DFT results

## Sc2Au4ZnGa [R-3m], (10-10) surface, 5.3 Å film
DFT-PBEsol results
surface energy: 1.06 J/m2

## Sc₄Ag₂CuAl [R3̄m, no. 166], (112̄0) slab, film thickness 9.5 Å
DFT-HSE06 results
remark: doubtful: it includes the strain energy of another functional's geometry
surface energy: 1.29 J/m2

## LaRuSbO₆ [P312, no. 149], (112̄0) slab, film thickness 10.5 Å
DFT-r2SCAN results
remark: doubtful: the cells may be in different spin or electronic states, so their differences needn't come from the stated change
surface energy: 1.28 J/m2

## Sr₂Ca [I4/mmm, no. 139], (110) slab, film thickness 5.8 Å
DFT-PBEsol results
surface energy: 0.41 J/m2

## InAuSb₂ [P3m1, no. 156], (112̄0) slab, film thickness 8.6 Å
DFT-PBEsol results
surface energy: 0.20 J/m2

## AuCu₃In [Imma, no. 74], (001) slab, film thickness 19.1 Å
DFT-r2SCAN results
surface energy: 1.24 J/m2

## Nb2Ni3Si [P63/mmc], (10-10) surface, 8.3 Å film
vdW-DF3-opt2 results
remark: doubtful: it includes the strain energy of another functional's geometry
surface energy: 2.69 J/m2

## Nb₃Cu₂ [I4/mmm, no. 139], (110) slab, film thickness 6.9 Å
DFT-r2SCAN results
surface energy: 2.06 J/m2

## Au₃GaSn [P2₁/m, no. 11], (100) slab, film thickness 10.9 Å
MACE-MPA-0 (machine-learned potential) results
surface energy: 0.38 J/m2

## Co₃Si [I4/mcm, no. 140], (101) slab, film thickness 6.0 Å
SevenNet-0 (machine-learned potential) results
remark: doubtful
surface energy: 1.68 J/m2

## CaBi2O6 [P-31m], (11-20) surface, 11.1 Å film
MACE-MPA-0 (machine-learned potential) results
surface energy: 0.82 J/m2

## Ba₅RhAu₂ [Pbam, no. 55], (100) slab, film thickness 9.0 Å
PET-OMAD-S (machine-learned potential) results
surface energy: 0.17 J/m2

## MgIr₂Sn₂ [P3̄m1, no. 164], (0001) slab, film thickness 10.8 Å
r2SCAN+SOC results
remark: doubtful: it includes the strain energy of another functional's geometry
surface energy: 0.87 J/m2

## YPtAg2 [I4/mmm], (100) surface, 8.0 Å film
DFT-HSE06 results
remark: doubtful: it includes the strain energy of another functional's geometry
surface energy: 1.39 J/m2

## SrCa₂Au [P4mm, no. 99], (110) slab, film thickness 8.0 Å
HSE12s+SOC results
remark: doubtful: it includes the strain energy of another functional's geometry
surface energy: 0.46 J/m2

## SrRhZn [P4/nmm, no. 129], (100) slab, film thickness 11.2 Å
DFT-PBEsol results
surface energy: 0.95 J/m2

## Ca₃Au₉Sn₂ [C2/m, no. 12], (010) slab, film thickness 10.4 Å
r2SCAN+SOC results
remark: doubtful: it includes the strain energy of another functional's geometry
surface energy: 0.93 J/m2

## ZrVAg [P4/nmm], (100) surface, 10.7 Å film
DFT-HSE06 results
remark: doubtful: it includes the strain energy of another functional's geometry
surface energy: 1.77 J/m2

## In₂STe₂ [Imm2, no. 44], (100) slab, film thickness 4.4 Å
HSE12 results
remark: doubtful: it includes the strain energy of another functional's geometry
surface energy: 0.25 J/m2

## BaMgY₂O₅ [Immm, no. 71], (100) slab, film thickness 7.5 Å
SevenNet-0 (machine-learned potential) results
surface energy: 1.08 J/m2

## V2Ru2Ga [Cmcm], (110) surface, 11.9 Å film
r2SCAN+SOC results
remark: doubtful: it includes the strain energy of another functional's geometry
surface energy: 2.86 J/m2

## Nb₂Rh₂InSb [I4̄2d, no. 122], (110) slab, film thickness 8.7 Å
DFT-HSE06 results
remark: doubtful: it includes the strain energy of another functional's geometry
surface energy: 2.06 J/m2

## ScIrO₄ [P2₁/c, no. 14], (010) slab, film thickness 7.6 Å
MS-PBEl results
remark: doubtful: it includes the strain energy of another functional's geometry
surface energy: 1.42 J/m2

## CsYCdBr₆ [P312, no. 149], (112̄0) slab, film thickness 14.3 Å
SOGGA results
remark: doubtful: it includes the strain energy of another functional's geometry
surface energy: 0.16 J/m2

## SrSbAsO6 [P312], (11-20) surface, 7.7 Å film
SCAN+rVV10 results
remark: doubtful: it includes the strain energy of another functional's geometry
surface energy: 1.33 J/m2

## Ru₃Pt₅ [P4/mmm, no. 123], (110) slab, film thickness 5.8 Å
DFT (LDA) results
remark: doubtful: it includes the strain energy of another functional's geometry
surface energy: 3.02 J/m2

## Sc₄CS₃ [I4/mmm, no. 139], (100) slab, film thickness 7.6 Å
DFT-PBEsol results
surface energy: 0.69 J/m2

## Pt₂AuSn₆ [P3̄1m, no. 162], (101̄0) slab, film thickness 17.3 Å
SevenNet-l3i5 (machine-learned potential) results
surface energy: 0.80 J/m2

## Ca2Rh [I4/mcm], (101) surface, 11.5 Å film
DFT-HSE06 results
remark: doubtful: it includes the strain energy of another functional's geometry
surface energy: 0.70 J/m2

## Y₃Ni₂Si₂ [Immm, no. 71], (100) slab, film thickness 6.0 Å
MACE-MPA-0 (machine-learned potential) results
surface energy: 1.44 J/m2

## ordered Mg₀.₄Cd₀.₆Se₀.₂Te₀.₈ [R3m, no. 160], (112̄0) slab, film thickness 9.0 Å
DFT-HSE06 results
surface energy: 0.27 J/m2

## LuPb₂ [I4/mmm, no. 139], (100) slab, film thickness 9.6 Å
DFT-r2SCAN results
surface energy: 0.80 J/m2